Calculated properties

an optimally tuned hybrid (PBE-based, with a spin-orbit correction) predicts that KAgTe (P4/nmm) has a computed excess of the least direct gap over the band gap, by the optimally tuned hybrid of 0.00 eV.

r²SCAN+rVV10, averaged at 300 K predicts that NbSbO4Cl2 (Pm) has a mean hole mass of 1.76 mₑ.

r2SCAN predicts that Th2Hg (I4/mcm) has a phonon-limited resistivity at 300 K along the best direction in r2SCAN of 34.51 μΩ cm.

HSE06 gives LiZn4N3 (P3m1) a computed least direct gap of 0.72 eV.

r2SCAN predicts that PaAs (Fm-3m) has a spin polarisation of the current, negative for the minority spin of 0.0 %.

r²SCAN+rVV10 gives CsTaSe3 (Cmc21) a net magnetic moment of 0.00 μB per atom.

HSE06 predicts that YAgSe2 (P-421m) has a computed band gap of 1.83 eV.

r2SCAN predicts that V3CP (Cmcm) has a plasmonic quality −ε1/ε2 at 532 nm of 0.20, a reflectance at 532 nm of 56 %, a transmittance of daylight through a film 10 nm thick of 22 %, a contrast of the reflectance between polarisations at 532 nm of 2 points and a ratio of the second-greatest to the greatest of the three principal plasma energies of 0.79.

r2SCAN predicts that ScMg2 (I4/mmm) has a density of 2.25 g/cm³, an energy above competing phases of 6 meV/atom, a cohesive energy of 2.51 eV/atom and a states at Fermi level of 0.72 per eV per atom.

DD-r²SCANH with spin-orbit coupling predicts that CaAl2Te4 (I422) has an excess of the least direct gap over the band gap by DD-r2SCANH of 0.29 eV.

HSE06 gives KSn2F5 (potassium pentafluorodistannate(II)) (P-1) a computed least direct gap of 4.24 eV.

r2SCAN gives MgAl2C2 (P63/mmc) a net magnetic moment of 0.00 μB per atom.

HSE06 gives Rb2ZrBr6 (Fm-3m) a computed band gap of 3.77 eV.

r²SCAN+rVV10 predicts that Ag2CdTiS4 (I-4) has a volume of 23.0 Å³ per atom.

r²SCAN+D4 predicts that AlSeBr (Pmn21) has a computed least direct gap of 3.56 eV.

r²SCAN+rVV10 predicts that AuSiP (P63mc) (remark: without LO-TO splitting) has a highest zone-center phonon frequency of 565 cm⁻¹.